DFT results

amorphous Ga-Zn mixed oxide with a molar Ga-to-Zn ratio of 1:1, O atom (neighbours Ga at 1.84 Å (which has 4 O), Zn at 1.87 Å (3 O), Zn at 1.91 Å (4 O); 3.13 Å from the defect) at an O vacancy holding one H (charge +1; as H on metal; the missing O was bonded to 1 Ga and 2 Zn; nearest metals Ga at 1.7 Å, Zn at 2.0 Å, Zn at 2.2 Å, Zn at 2.9 Å and Zn at 3.8 Å) by DFT (r2SCAN) (remark: not checked against measurements; a learned potential made the glass; without the cell's charged background, about 0.2 eV higher per unit of positive charge; with the core hole its sign may differ) => initial-state O 1s core-level shift (CLS) from the mean O binding energy in the defect-free film -0.54 eV, initial-state O 1s core-level shift (CLS) from the same atom's binding energy in the pristine structure 0.41 eV
amorphous-phase In₂O₃, O atom (bonded to 4 In; 3.00 Å from the defect) at interstitial H (charge -1; as a hydroxyl; nearest metals In at 2.5 Å, In at 2.6 Å, In at 2.8 Å, In at 2.9 Å and In at 3.3 Å) by DFT (r2SCAN) (remark: not checked against measurements; a learned potential made the glass; it may ionize in a larger cell; metals trap two of the electrons, and in HSE06 such forms are almost never as stable as charge +1; without the cell's charged background, about 0.2 eV higher per unit of positive charge; with the core hole its sign may differ) => initial-state O 1s core-level shift (CLS) from the mean O binding energy in the defect-free film 0.26 eV, initial-state O 1s core-level shift (CLS) from the same atom's binding energy in the pristine structure 0.27 eV
non-crystalline InGaZnO₄ formed by cooling at 3 kelvin per picosecond, O atom (bonded to 1 In, 2 Ga and 1 Zn; 3.07 Å from the defect) at interstitial H (charge +1; as a hydroxyl; nearest metals Ga at 2.5 Å, In at 2.7 Å, Ga at 2.9 Å, In at 3.1 Å and Zn at 3.1 Å) by DFT (r2SCAN) (remark: not checked against measurements; a learned potential made the glass; without the cell's charged background, about 0.2 eV higher per unit of positive charge; with the core hole its sign may differ) => initial-state O 1s core-level shift (CLS) from the mean O binding energy in the defect-free film 0.44 eV, initial-state O 1s core-level shift (CLS) from the same atom's binding energy in the pristine structure 0.05 eV
amorphous Ga-Zn mixed oxide with a molar Ga-to-Zn ratio of 2:1, O atom (bonded to 3 Ga; 2.76 Å from the defect) at an O vacancy holding one H (charge -1; as H on metal; the missing O was bonded to 3 Ga; nearest metals Ga at 1.5 Å, Ga at 1.7 Å, Ga at 2.1 Å, Zn at 3.6 Å and Ga at 3.6 Å) by DFT (r2SCAN) (remark: not checked against measurements; a learned potential made the glass; metals trap two of the electrons; without the cell's charged background, about 0.2 eV higher per unit of positive charge; with the core hole its sign may differ) => initial-state O 1s core-level shift (CLS) from the mean O binding energy in the defect-free film -0.23 eV, initial-state O 1s core-level shift (CLS) from the same atom's binding energy in the pristine structure -0.21 eV
amorphous In-Zn mixed oxide with a molar In-to-Zn ratio of 5:1, O atom (bonded to 3 In and 1 Zn; 2.80 Å from the defect) at an O vacancy holding two H (charge 0; as two H on metals; the missing O was bonded to 3 In; nearest metals In at 2.0 Å, In at 2.3 Å, In at 2.5 Å, Zn at 2.9 Å and In at 3.4 Å) by DFT (r2SCAN) (remark: not checked against measurements; a learned potential made the glass; with the core hole its sign may differ) => initial-state O 1s core-level shift (CLS) from the mean O binding energy in the defect-free film -0.08 eV, initial-state O 1s core-level shift (CLS) from the same atom's binding energy in the pristine structure 0.14 eV
amorphous In-Ga mixed oxide with a molar In-to-Ga ratio of 1:1, O atom (neighbours Ga at 1.80 Å (which has 4 O), In at 2.07 Å (6 O), In at 2.20 Å (4 O); 2.87 Å from the defect) at an O vacancy with one H 2.6 Å away (charge -1; as H on metal; the missing O was bonded to 2 In and 1 Ga; the metals nearest to the vacant site are Ga at 1.6 Å, In at 1.9 Å, In at 2.0 Å, Ga at 3.6 Å and In at 3.7 Å) by DFT (r2SCAN) (remark: not checked against measurements; a learned potential made the glass; metals trap two of the electrons, and in HSE06 such forms are almost never as stable as charge +1; without the cell's charged background, about 0.2 eV higher per unit of positive charge; with the core hole its sign may differ) => initial-state O 1s core-level shift (CLS) from the mean O binding energy in the defect-free film 0.11 eV, initial-state O 1s core-level shift (CLS) from the same atom's binding energy in the pristine structure -0.28 eV
amorphous oxide with a metal composition of In:Ga:Zn = 1:1:4, O atom (bonded to 1 In, 1 Ga and 2 Zn; 3.49 Å from the defect) at interstitial H (charge +1; as a hydroxyl; nearest metals Zn at 2.4 Å, Zn at 2.4 Å, Zn at 2.4 Å, Zn at 2.6 Å and In at 2.7 Å) by DFT (r2SCAN) (remark: not checked against measurements; a learned potential made the glass; includes a lasting rearrangement of the glass; without the cell's charged background, about 0.2 eV higher per unit of positive charge; with the core hole its sign may differ) => initial-state O 1s core-level shift (CLS) from the mean O binding energy in the defect-free film 0.34 eV, initial-state O 1s core-level shift (CLS) from the same atom's binding energy in the pristine structure 0.06 eV
amorphous oxide with a metal composition of In:Ga:Zn = 2:3:1, O atom (bonded to 2 Ga; 2.88 Å from the defect) at an O vacancy holding one H (charge +1; as H on metal; the missing O was bonded to 2 In, 1 Ga and 1 Zn; nearest metals Ga at 2.1 Å, In at 2.2 Å, Zn at 2.3 Å, In at 2.9 Å and Ga at 3.5 Å) by DFT (r2SCAN) (remark: not checked against measurements; a learned potential made the glass; without the cell's charged background, about 0.2 eV higher per unit of positive charge; with the core hole its sign may differ) => initial-state O 1s core-level shift (CLS) from the mean O binding energy in the defect-free film -0.69 eV, initial-state O 1s core-level shift (CLS) from the same atom's binding energy in the pristine structure -0.06 eV
amorphous Ga-Zn oxide (Ga:Zn = 1:5), O atom (bonded to 1 Ga and 3 Zn; 3.62 Å from the defect) at an O vacancy with one H 2.3 Å away (charge -1; as H on metal; the missing O was bonded to 2 Ga and 1 Zn; the metals nearest to the vacant site are Ga at 1.6 Å, Ga at 1.8 Å, Zn at 2.5 Å, Zn at 2.9 Å and Zn at 3.3 Å) by DFT (r2SCAN) (remark: not checked against measurements; a learned potential made the glass; metals trap two of the electrons, and in HSE06 such forms are almost never as stable as charge +1; without the cell's charged background, about 0.2 eV higher per unit of positive charge; with the core hole its sign may differ) => initial-state O 1s core-level shift (CLS) from the mean O binding energy in the defect-free film 0.31 eV, initial-state O 1s core-level shift (CLS) from the same atom's binding energy in the pristine structure 0.09 eV
amorphous Ga-Zn mixed oxide with a molar Ga-to-Zn ratio of 1:2, O atom (bonded to 1 Ga and 3 Zn; 3.41 Å from the defect) at an O vacancy holding one H (charge +1; as H on metal; the missing O was bonded to 1 Ga and 3 Zn; nearest metals Ga at 1.8 Å, Zn at 2.3 Å, Zn at 2.4 Å, Zn at 2.5 Å and Zn at 3.6 Å) by DFT (r2SCAN) (remark: not checked against measurements; a learned potential made the glass; without the cell's charged background, about 0.2 eV higher per unit of positive charge; with the core hole its sign may differ) => initial-state O 1s core-level shift (CLS) from the mean O binding energy in the defect-free film 0.17 eV, initial-state O 1s core-level shift (CLS) from the same atom's binding energy in the pristine structure -0.13 eV
amorphous In-Zn mixed oxide with a molar In-to-Zn ratio of 1:5, O atom (bonded to 2 In and 2 Zn; 3.88 Å from the defect) at an O vacancy with one H 4.0 Å away (charge -1; as H on metal; the missing O was bonded to 4 Zn; the metals nearest to the vacant site are In at 1.9 Å, Zn at 2.0 Å, Zn at 2.0 Å, Zn at 2.0 Å and In at 3.2 Å) by DFT (r2SCAN) (remark: not checked against measurements; a learned potential made the glass; it may ionize in a larger cell; metals trap two of the electrons, and in HSE06 such forms are almost never as stable as charge +1; without the cell's charged background, about 0.2 eV higher per unit of positive charge; with the core hole its sign may differ) => initial-state O 1s core-level shift (CLS) from the mean O binding energy in the defect-free film 0.32 eV, initial-state O 1s core-level shift (CLS) from the same atom's binding energy in the pristine structure -0.21 eV
amorphous In-Ga mixed oxide with a molar In-to-Ga ratio of 1:5, O atom (bonded to 1 In and 2 Ga; 3.36 Å from the defect) at interstitial H (charge -1; as a hydroxyl; nearest metals Ga at 2.5 Å, Ga at 2.6 Å, Ga at 2.8 Å, Ga at 3.0 Å and Ga at 3.2 Å) by DFT (r2SCAN) (remark: not checked against measurements; a learned potential made the glass; metals trap two of the electrons, and in HSE06 such forms are almost never as stable as charge +1; includes a lasting rearrangement of the glass; without the cell's charged background, about 0.2 eV higher per unit of positive charge; with the core hole its sign may differ) => initial-state O 1s core-level shift (CLS) from the mean O binding energy in the defect-free film -0.06 eV, initial-state O 1s core-level shift (CLS) from the same atom's binding energy in the pristine structure -0.03 eV
amorphous In-Ga-Zn oxide (In:Ga:Zn = 3:1:2), O atom (neighbours Ga at 1.86 Å (which has 4 O), Ga at 1.89 Å (4 O), Ga at 1.98 Å (3 O); 3.29 Å from the defect) at an O vacancy (charge 0; the missing O was bonded to 2 In, 1 Ga and 1 Zn; nearest metals In at 1.7 Å, Ga at 1.8 Å, In at 2.7 Å, Zn at 2.7 Å and Ga at 3.6 Å) by DFT (r2SCAN) (remark: not checked against measurements; a learned potential made the glass; with the core hole its sign may differ) => initial-state O 1s core-level shift (CLS) from the mean O binding energy in the defect-free film 0.58 eV, initial-state O 1s core-level shift (CLS) from the same atom's binding energy in the pristine structure -0.35 eV
amorphous oxide with a metal composition of In:Ga:Zn = 2:1:3, O atom (bonded to 2 In and 1 Ga; 3.95 Å from the defect) at interstitial H (charge +1; as a hydroxyl; nearest metals Zn at 2.4 Å, Zn at 2.5 Å, In at 2.5 Å, Ga at 2.7 Å and In at 2.7 Å) by DFT (r2SCAN) (remark: not checked against measurements; a learned potential made the glass; includes a lasting rearrangement of the glass; without the cell's charged background, about 0.2 eV higher per unit of positive charge; with the core hole its sign may differ) => initial-state O 1s core-level shift (CLS) from the mean O binding energy in the defect-free film 0.06 eV, initial-state O 1s core-level shift (CLS) from the same atom's binding energy in the pristine structure -0.07 eV
amorphous Ga2O3, O atom (bonded to 3 Ga; 3.41 Å from the defect) at interstitial H (charge +1; as a hydroxyl; nearest metals Ga at 2.3 Å, Ga at 2.4 Å, Ga at 2.4 Å, Ga at 2.5 Å and Ga at 2.9 Å) by DFT (r2SCAN) (remark: not checked against measurements; a learned potential made the glass; without the cell's charged background, about 0.2 eV higher per unit of positive charge; with the core hole its sign may differ) => initial-state O 1s core-level shift (CLS) from the mean O binding energy in the defect-free film 0.33 eV, initial-state O 1s core-level shift (CLS) from the same atom's binding energy in the pristine structure 0.15 eV
amorphous In-Zn oxide (In:Zn = 1:3), O atom (bonded to 1 In and 3 Zn; 3.39 Å from the defect) at an O vacancy holding one H (charge -1; as H on metal; the missing O was bonded to 1 In and 3 Zn; nearest metals Zn at 1.9 Å, Zn at 2.0 Å, Zn at 2.1 Å, In at 2.2 Å and Zn at 3.1 Å) by DFT (r2SCAN) (remark: not checked against measurements; a learned potential made the glass; it may ionize in a larger cell; metals trap two of the electrons, and in HSE06 such forms are almost never as stable as charge +1; without the cell's charged background, about 0.2 eV higher per unit of positive charge; with the core hole its sign may differ) => initial-state O 1s core-level shift (CLS) from the mean O binding energy in the defect-free film -0.06 eV, initial-state O 1s core-level shift (CLS) from the same atom's binding energy in the pristine structure -0.21 eV
amorphous In-Ga mixed oxide with a molar In-to-Ga ratio of 2:1, O atom (neighbours Ga at 1.83 Å (which has 4 O), In at 2.10 Å (6 O), In at 2.40 Å (5 O); 2.37 Å from the defect) at interstitial H (charge -1; as H on metal; nearest metals In at 1.9 Å, In at 2.0 Å, In at 2.3 Å, Ga at 3.2 Å and In at 3.3 Å) by DFT (r2SCAN) (remark: not checked against measurements; a learned potential made the glass; usually not the lowest form at this charge; without the cell's charged background, about 0.2 eV higher per unit of positive charge; with the core hole its sign may differ) => initial-state O 1s core-level shift (CLS) from the mean O binding energy in the defect-free film -0.65 eV, initial-state O 1s core-level shift (CLS) from the same atom's binding energy in the pristine structure -0.96 eV
amorphous Ga-Zn mixed oxide with a molar Ga-to-Zn ratio of 5:1, O atom (bonded to 3 Ga; 2.16 Å from the defect) at an O vacancy holding one H (charge +1; as H on metal; the missing O was bonded to 3 Ga; nearest metals Ga at 1.8 Å, Ga at 1.8 Å, Ga at 2.0 Å, Zn at 2.9 Å and Ga at 3.0 Å) by DFT (r2SCAN) (remark: not checked against measurements; a learned potential made the glass; without the cell's charged background, about 0.2 eV higher per unit of positive charge; with the core hole its sign may differ) => initial-state O 1s core-level shift (CLS) from the mean O binding energy in the defect-free film -0.13 eV, initial-state O 1s core-level shift (CLS) from the same atom's binding energy in the pristine structure 0.36 eV
amorphous oxide with a metal composition of In:Ga:Zn = 5:1:6, O atom (bonded to 1 In, 1 Ga and 2 Zn; 3.99 Å from the defect) at interstitial H (charge -1; as a hydroxyl; nearest metals Zn at 2.2 Å, Zn at 2.4 Å, In at 2.5 Å, Zn at 2.7 Å and In at 2.7 Å) by DFT (r2SCAN) (remark: not checked against measurements; a learned potential made the glass; it may ionize in a larger cell; metals trap two of the electrons, and in HSE06 such forms are almost never as stable as charge +1; without the cell's charged background, about 0.2 eV higher per unit of positive charge; with the core hole its sign may differ) => initial-state O 1s core-level shift (CLS) from the mean O binding energy in the defect-free film -0.12 eV, initial-state O 1s core-level shift (CLS) from the same atom's binding energy in the pristine structure 0.01 eV
amorphous In-Zn mixed oxide with a molar In-to-Zn ratio of 1:1, O atom (bonded to 2 In and 2 Zn; 3.60 Å from the defect) at an O vacancy (charge 0; the missing O was bonded to 1 In and 2 Zn; nearest metals Zn at 1.7 Å, In at 1.8 Å, Zn at 2.3 Å, Zn at 3.4 Å and Zn at 3.5 Å) by DFT (r2SCAN) (remark: not checked against measurements; a learned potential made the glass; the structure isn't a minimum in HSE06; with the core hole its sign may differ) => initial-state O 1s core-level shift (CLS) from the mean O binding energy in the defect-free film 0.60 eV, initial-state O 1s core-level shift (CLS) from the same atom's binding energy in the pristine structure 0.20 eV
amorphous oxide with a metal composition of In:Ga:Zn = 1:2:1, O atom (bonded to 2 In, 1 Ga and 1 Zn; 2.89 Å from the defect) at an O vacancy (charge +2; the missing O was bonded to 1 In, 2 Ga and 1 Zn; nearest metals In at 2.2 Å, Ga at 2.3 Å, Ga at 2.3 Å, Zn at 2.4 Å and Ga at 3.2 Å) by DFT (r2SCAN) (remark: not checked against measurements; a learned potential made the glass; includes a lasting rearrangement of the glass; without the cell's charged background, about 0.2 eV higher per unit of positive charge; with the core hole its sign may differ) => initial-state O 1s core-level shift (CLS) from the mean O binding energy in the defect-free film 0.02 eV, initial-state O 1s core-level shift (CLS) from the same atom's binding energy in the pristine structure 0.09 eV
amorphous oxide with a metal composition of In:Ga:Zn = 1:4:1, O atom (bonded to 3 Ga; 3.90 Å from the defect) at interstitial H (charge -1; as a hydroxyl; nearest metals Ga at 2.4 Å, Ga at 2.5 Å, Ga at 2.6 Å, Ga at 3.0 Å and In at 3.1 Å) by DFT (r2SCAN) (remark: not checked against measurements; a learned potential made the glass; metals trap two of the electrons, and in HSE06 such forms are almost never as stable as charge +1; without the cell's charged background, about 0.2 eV higher per unit of positive charge; with the core hole its sign may differ) => initial-state O 1s core-level shift (CLS) from the mean O binding energy in the defect-free film -0.22 eV, initial-state O 1s core-level shift (CLS) from the same atom's binding energy in the pristine structure -0.06 eV
amorphous oxide with a metal composition of In:Ga:Zn = 3:1:1, O atom (bonded to 2 In and 1 Ga; to 1 In and 1 Ga without the defect; 3.63 Å from the defect) at an O vacancy (charge 0; the missing O was bonded to 4 In; nearest metals In at 1.8 Å, In at 1.9 Å, In at 2.3 Å, In at 2.8 Å and Zn at 3.8 Å) by DFT (r2SCAN) (remark: not checked against measurements; a learned potential made the glass; the structure isn't a minimum in HSE06; includes a lasting rearrangement of the glass; with the core hole its sign may differ) => initial-state O 1s core-level shift (CLS) from the mean O binding energy in the defect-free film -0.17 eV, initial-state O 1s core-level shift (CLS) from the same atom's binding energy in the pristine structure 0.60 eV
amorphous In-Zn mixed oxide with a molar In-to-Zn ratio of 2:1, O atom (bonded to 3 In and 1 Zn; 3.61 Å from the defect) at interstitial H (charge -1; as H on metal; nearest metals In at 1.9 Å, In at 1.9 Å, In at 2.5 Å, In at 3.1 Å and In at 3.4 Å) by DFT (r2SCAN) (remark: not checked against measurements; a learned potential made the glass; the structure isn't a minimum in HSE06; usually not the lowest form at this charge; includes a lasting rearrangement of the glass; without the cell's charged background, about 0.2 eV higher per unit of positive charge; with the core hole its sign may differ) => initial-state O 1s core-level shift (CLS) from the mean O binding energy in the defect-free film -0.17 eV, initial-state O 1s core-level shift (CLS) from the same atom's binding energy in the pristine structure -0.17 eV
amorphous oxide with a metal composition of In:Ga:Zn = 1:3:6, O atom (neighbours Zn at 1.95 Å (which has 4 O), Zn at 1.97 Å (4 O), In at 2.14 Å (5 O), In at 2.28 Å (4 O); 3.15 Å from the defect) at an O vacancy (charge 0; the missing O was bonded to 3 In and 1 Zn; nearest metals In at 2.0 Å, Zn at 2.4 Å, In at 2.5 Å, In at 2.5 Å and In at 3.0 Å) by DFT (r2SCAN) (remark: not checked against measurements; a learned potential made the glass; it may ionize in a larger cell; with the core hole its sign may differ) => initial-state O 1s core-level shift (CLS) from the mean O binding energy in the defect-free film 0.03 eV, initial-state O 1s core-level shift (CLS) from the same atom's binding energy in the pristine structure -0.41 eV
amorphous oxide with a metal composition of In:Ga:Zn = 3:2:1, O atom (bonded to 1 In, 2 Ga and 1 Zn; to 1 In, 1 Ga and 1 Zn without the defect; 2.75 Å from the defect) at interstitial H (charge -1; as H on metal; nearest metals In at 1.8 Å, In at 2.2 Å, Ga at 3.0 Å, Zn at 3.6 Å and In at 3.7 Å) by DFT (r2SCAN) (remark: not checked against measurements; a learned potential made the glass; usually not the lowest form at this charge; includes a lasting rearrangement of the glass; without the cell's charged background, about 0.2 eV higher per unit of positive charge; with the core hole its sign may differ) => initial-state O 1s core-level shift (CLS) from the mean O binding energy in the defect-free film 0.13 eV, initial-state O 1s core-level shift (CLS) from the same atom's binding energy in the pristine structure 0.23 eV
amorphous oxide with a metal composition of In:Ga:Zn = 2:1:2, O atom (bonded to 2 In and 2 Zn; to 2 In, 1 Ga and 1 Zn without the defect; 2.41 Å from the defect) at an O vacancy (charge 0; the missing O was bonded to 1 In and 3 Zn; nearest metals Zn at 1.5 Å, In at 1.9 Å, Zn at 2.3 Å, Zn at 2.5 Å and Zn at 3.7 Å) by DFT (r2SCAN) (remark: not checked against measurements; a learned potential made the glass; with the core hole its sign may differ) => initial-state O 1s core-level shift (CLS) from the mean O binding energy in the defect-free film -0.49 eV, initial-state O 1s core-level shift (CLS) from the same atom's binding energy in the pristine structure -0.26 eV
amorphous In-Ga oxide (In:Ga = 1:2), O atom (bonded to 1 In and 2 Ga; 3.77 Å from the defect) at an O vacancy with one H 4.3 Å away (charge +1; as H on metal; the missing O was bonded to 1 In and 2 Ga; the metals nearest to the vacant site are Ga at 1.9 Å, In at 2.0 Å, Ga at 2.3 Å, In at 2.9 Å and Ga at 3.5 Å) by DFT (r2SCAN) (remark: not checked against measurements; a learned potential made the glass; without the cell's charged background, about 0.2 eV higher per unit of positive charge; with the core hole its sign may differ) => initial-state O 1s core-level shift (CLS) from the mean O binding energy in the defect-free film -0.05 eV, initial-state O 1s core-level shift (CLS) from the same atom's binding energy in the pristine structure -0.10 eV
amorphous In-Ga mixed oxide with a molar In-to-Ga ratio of 3:1, O atom (bonded to 3 In; 3.09 Å from the defect) at an O vacancy holding two H (charge +2; as one H on metal and a hydroxyl; the missing O was bonded to 4 In; nearest metals In at 2.2 Å, In at 2.2 Å, In at 2.2 Å, In at 2.7 Å and In at 3.8 Å) by DFT (r2SCAN) (remark: not checked against measurements; a learned potential made the glass; without the cell's charged background, about 0.2 eV higher per unit of positive charge; with the core hole its sign may differ) => initial-state O 1s core-level shift (CLS) from the mean O binding energy in the defect-free film -0.08 eV, initial-state O 1s core-level shift (CLS) from the same atom's binding energy in the pristine structure 0.02 eV
amorphous In-Zn mixed oxide with a molar In-to-Zn ratio of 1:2, O atom (bonded to 1 In and 3 Zn; 3.28 Å from the defect) at an O vacancy holding one H (charge -1; as H on metal; the missing O was bonded to 5 Zn; nearest metals Zn at 1.8 Å, Zn at 1.9 Å, Zn at 2.1 Å, Zn at 2.2 Å and Zn at 2.3 Å) by DFT (r2SCAN) (remark: not checked against measurements; a learned potential made the glass; it may ionize in a larger cell; metals trap two of the electrons, and in HSE06 such forms are almost never as stable as charge +1; without the cell's charged background, about 0.2 eV higher per unit of positive charge; with the core hole its sign may differ) => initial-state O 1s core-level shift (CLS) from the mean O binding energy in the defect-free film -0.39 eV, initial-state O 1s core-level shift (CLS) from the same atom's binding energy in the pristine structure 0.08 eV
amorphous oxide with a metal composition of In:Ga:Zn = 5:1:3, O atom (neighbours Zn at 1.89 Å (which has 4 O), Zn at 2.01 Å (4 O), Zn at 2.02 Å (4 O), In at 2.31 Å (5 O); 3.3 Å from the defect) at an O vacancy (charge +2; the missing O was bonded to 2 In and 2 Zn; nearest metals In at 2.1 Å, Zn at 2.4 Å, In at 2.5 Å, Zn at 2.7 Å and Zn at 2.9 Å) by DFT (r2SCAN) (remark: not checked against measurements; a learned potential made the glass; includes a lasting rearrangement of the glass; without the cell's charged background, about 0.2 eV higher per unit of positive charge; with the core hole its sign may differ) => initial-state O 1s core-level shift (CLS) from the mean O binding energy in the defect-free film -0.19 eV, initial-state O 1s core-level shift (CLS) from the same atom's binding energy in the pristine structure 0.37 eV